Simulation summary

Crystal, Space group, Functional, Formation enthalpy [eV per atom]
TaNbC2, P-6m2, PET-MAD-S 1.6 (machine-learned potential), -0.61